We ran DFT-HSE06 on an Al atom (bonded to 4 O at 1.74 to 1.80 Å; 2.5 Å from the defect's centre; 1.6 Å into the amorphous Al2O3 from the interface at the N face (000-1) of GaN) at an N vacancy (charge +3; 0.9 Å into the GaN from the interface at the N face (000-1) of GaN) in a stack of Al2O3-covered GaN(0001) (remark: one small model of the interface; the glass has partly ordered) and found that its IAO partial charge on Al in the ground state is 1.35 e.